Au2HgSiS3Se (Cm) by DFT (PBEsol) (remark: doubtful: it relaxed to a cell whose proportions differ from the given one's by over 8%) → volume per atom 22.1 Å³ per atom
Rh3Zn (P4/mmm) by LDA (VWN) → theoretical energy gap 0.00 eV
Al2NiIr2FeTi2 (#115) by DFT (PBEsol) (remark: without LO-TO splitting) → highest phonon wavenumber at q = 0 (without LO–TO splitting) 389 1/cm
IrCdRbBr4Cl2 (#5) by HSE06 hybrid DFT → theoretical direct gap Eg,dir 3.382 eV
AlYN2 (#156), -0.5% (10-10) biaxial strain by r2SCAN meta-GGA → volume per atom 14.2 Å³ per atom
ZnPbP2 (I-42d) by PET-MAD-S 1.6 (machine-learned potential) → softest optical mode frequency at q = 0 (negative if unstable) 63.66 1/cm
Mg2Ca2AsS2Cl (#44) by r2SCAN meta-GGA (remark: without LO-TO splitting) → highest phonon wavenumber at q = 0 (without LO–TO splitting) 314 1/cm
Mg2Sc2Cd3Zn (P-4m2) by PET-OMat-S (machine-learned potential) → K0 57 GPa
wurtzite AlN (P63mc), +0.5% uniaxial strain along [0001] by WC → theoretical energy gap 4.17 eV [lab value: unstrained AlN (wurtzite, P63mc): band gap 6.0 eV (300 K)]
Li6SrF8 (#148) by DFT (PBEsol) → electron effective mass 0.69 m_0
Sr2CaO3 (P-3m1), +1% biaxial strain in the (0001) plane, other dimensions held by r2SCAN meta-GGA → theoretical energy gap 3.81 eV
tungsten digermanide (#139), +1.5% uniaxial deformation along [100] by PET-OMAD-S (machine-learned potential) (remark: without LO-TO splitting) → highest phonon wavenumber at q = 0 (without LO–TO splitting) 259 1/cm
CoFeTaSi (#216) by DFT-LDA (remark: doubtful: it includes the strain energy of another functional's geometry) → formation enthalpy -0.48 eV per atom
SrH4O2BrCl (#8) by AM05 → theoretical energy gap 5.08 eV
Au4CuY (#160) by r2SCAN meta-GGA → average DOS within approximately ±0.2 eV of the Fermi level 0.523 states/eV per atom, direction-averaged Drude plasma frequency 3.692 eV, ħω_p,ab 3.722 eV, ħω_p,c 3.631 eV, ⟨ρλ⟩ (orientational average) 17.54 10⁻¹⁶ Ω m², ρλ figure of merit for basal-plane transport 16.27 10⁻¹⁶ Ω m²
ordered BaTe0.75Se0.25 (#221) by HSE12 → theoretical direct gap Eg,dir 2.659 eV
TiHf2Se5S (#8) by rVV10 → volume per atom 24.4 Å³ per atom
Zn2Hg2SeTe3 (Pmm2) by N12 → volume per atom 30.1 Å³ per atom
ordered Mg0.75Zn0.25O (#65), +2% (001) biaxial strain by rigid-ion Morse (force field) → strain energy per atom 7.893 meV/atom, ⟨σ∥⟩ (tension positive) 6.537 GPa
PtTa4 (#87) by r²SCAN+SOC → volume per atom 17.3 Å³ per atom
Al6TeSe5 (C2/m) by DFT (PBEsol) → theoretical energy gap 0.00 eV
GaKCs3I5 (#1) by r2SCAN meta-GGA (remark: doubtful) → electron effective mass 0.81 m_0
CuHfGe (#194) by HSE06 hybrid DFT → softest optical mode frequency at q = 0 (negative if unstable) 68.87 1/cm
MAX-phase V2CGe, at 9 GPa by MS-B86bl → volume per atom 11.3 Å³ per atom